crystal	space group	method	theoretical band gap [eV]
KVMoF6	P312	HSE06	3.52